Computed values

- tetragonal lithium thallium aluminum selenide Li₂TlAlSe₄ in I4̄, no. 82, neutral V_Li (site 1 of 2), 32-atom cell: DFT-HSE06 calculated maximum gap around the Fermi energy 1.862 eV, calculated highest occupied to lowest unoccupied eigenvalue gap 0.000 eV, net spin magnetic moment per cell 1 μB, largest local spin magnetic moment μ_spin 0.157 μB
- tetragonal strontium calcium copper fluoride SrCaCu₂F₈ in I4̄, no. 82, neutral Liᵢ, 24-atom cell: r²SCAN+D3(BJ) calculated maximum gap around the Fermi energy 2.634 eV, calculated highest occupied to lowest unoccupied eigenvalue gap 0.000 eV